- freestanding (010)-oriented brookite (Pbca) TiO2 film 4 cation layers thick, pristine surface, indexed using lattice parameters 9.2, 5.4 and 5.1 Å: one-shot HSE06 on r2SCAN+rVV10 orbitals and geometries (remark: not checked against measurements; these methods wrongly put other TiO2 phases below rutile) energy relative to the bulk rutile (P42/mnm) phase 286.6 meV per cation, energy of the crystal that it was cut from relative to the bulk rutile (P42/mnm) phase -42.7 meV per cation